[M06-HF] C₆H₆N₂O₄S in Cc, at 1.5 GPa: computed smallest direct gap = 9.299 eV
[HSE12] AuNbS₃ in P2₁/m: computed smallest direct gap = 0.949 eV
[HSE06] akimotoite (MgSiO₃), -1.5% uniaxial strain along [1-100]: computed smallest direct gap = 8.403 eV, strain energy per atom = 2.603 meV atom⁻¹, σ_uniaxial (tensile > 0) = -6.102 GPa; vs observed: unstrained MgSiO3 (enstatite, Pbca): band gap 8.8 eV (300 K, normal-incidence specular reflectance)
[HSE06] HfTi₂GeO₈ in Cmmm, on the lattice of HfSn2GeO8: computed smallest direct gap = 3.230 eV
[HSE12s] Cs2RbKCd4P4 in C2/m, +2% biaxial strain in the (010) plane: computed smallest direct gap = 0.814 eV
[PBE0-1/3] AgZnInTe3 in Cm: computed smallest direct gap = 2.049 eV
[HSEsol] C₈H₂F₄Se₄ in C2/m, at 4.5 GPa: computed smallest direct gap = 2.131 eV
[HSE03] alpha-rhombohedral B, +0.8% uniaxial strain along [11-20]: computed smallest direct gap = 2.308 eV, reciprocal of the direction-averaged inverse hole effective mass = 0.274 m0; vs observed: B (amorphous): smallest direct gap 1.38 eV (film, from spectral dependence of imaginary permittivity, optical constants); unstrained B (β-rhombohedral, R-3m): hole mass 1.8 m_e
[SCAN] Bi2Si3Se9 in P63/m: computed smallest direct gap = 1.647 eV
[r²SCAN+rVV10] monoclinic CBr₄, at 2 GPa: computed smallest direct gap = 2.806 eV
[HSE06] rocksalt SnTe, -1.6% uniaxial strain along [001]: computed smallest direct gap = 0.155 eV, strain energy per atom = 3.433 meV atom⁻¹, σ_uniaxial (tensile > 0) = -2.479 GPa; vs observed: unstrained SnTe (NaCl type, Fm-3m): band gap 0.3 eV
[r2SCAN] Ca₂HgO₂I₂ in C2/m: computed smallest direct gap = 3.108 eV